HSE06 predicts that cesium sodium hexacyanocobaltate(III) (No. 225) has a calculated Eg^dir of 6.96 eV.
HSE06 predicts that KMgBe3F9 (R3) has a calculated Eg^dir of 9.75 eV.